First-principles data

formula & space group & system & theory & remark & result \\
\hline
α-Ge & - & substitutional osmium dopant (OsGe), net spin 0 μB at charge 0 and 1 μB at charge -1 & HISS & such barriers missed their lab check, and real ones can be far lower & ΔEb for e⁻ capture (Marcus), initial charge state 0 0.00 eV; nonradiative hole capture barrier in the Marcus approximation, charge state -1 before capture 1.24 eV \\
reaction AlCpI* → Al(Cp)* + I* on Al/Sc-terminated Al3Sc(111) & - & - & r2SCAN+rVV10//rev-vdW-DF2 & this method puts whole depositions too far uphill & energy change of the surface reaction, each species adsorbed on its own -0.29 eV \\
amorphous indium-gallium oxide (1:5 In:Ga) & - & Ga atom (bonded to 5 O at 1.85 to 2.06 Å), defect-free, quenched sample 2 & HSE06 on r2SCAN geometries & such values missed their lab check; a learned potential made the glass & NQCC C_Q for Ga-71 -20.9 MHz \\
pyridine adsorbed on α-cristobalite SiO2(101) with 2.4 OSiMe3 and 2.4 OH per nm² & - & coverage 0.61 per nm², intact & HSE06-D3//r2SCAN+rVV10 & not checked against measurements; one of several forms of this termination & adsorption energy (negative if bound) -0.85 eV \\
ZnInGaO4 & R3m & lanthanum-for-indium substitution (LaIn), with the pure elements as reservoirs & rev-vdW-DF2 with HSE06 band edges & not checked against measurements & ΔHf (EF = E_VBM + Eg/2) -3.59 eV; most stable charge state with the Fermi level at midgap 0.00 e \\
amorphous indium gallium zinc oxide with an atomic ratio of In:Ga:Zn = 3:1:1 & - & O atom (bonded to 3 In and 1 Ga; 3.62 Å from the defect) at an O vacancy (charge +2; the missing O was bonded to 2 In and 2 Zn; nearest metals In at 2.0 Å, Zn at 2.3 Å, Zn at 2.3 Å, In at 3.0 Å and Zn at 3.4 Å) & DFT-r2SCAN & such values missed their lab check; a learned potential made the glass; includes a lasting rearrangement of the glass & nuclear quadrupole coupling constant C_Q of ¹⁷O -2.64 MHz; asymmetry parameter of the nuclear quadrupole interaction 0.83 \\
lone Ru adatom on Ru(0001) capped with one pseudomorphic Ag monolayer & - & - & DFT-PBEsol & not checked against measurements; the added element's arrangement is assumed & hopping barrier along the easiest diffusion direction 0.040 eV \\
opening of the adsorbed cyclo[CCCCHCH] ring into CCHCHCC* on Al-terminated RuAl(100) & - & - & RPBE//rev-vdW-DF2 & not checked against measurements & energy change of the surface reaction, each species adsorbed on its own 0.66 eV \\